Zr3Cu2Zn [P4/mmm]; r2SCAN; energy width ΔE of the hyperbolic window: 0.00 eV; average interband ε₂ between 800 and 2500 nm: 38
Np2LaCs3Se6 [C2/m, no. 12]; r²SCAN+rVV10 shifted to the HSE06 gap; refractive index n (λ → ∞): 2.34; optical dielectric constant: 5.48; optical constant n at 589 nm: 2.65; optical anisotropy Δn in the long-wavelength limit: 0.241; optical birefringence at 589 nm: 0.510; optical absorption edge at 1 μm⁻¹ (direct transitions only): 1.85 eV
La6Mg2FeCo [R3m]; r2SCAN; formation enthalpy: 0.03 eV atom⁻¹
ULiRb2Cl6 [Fm-3m, no. 225]; r²SCAN+U; formation enthalpy: -2.22 eV atom⁻¹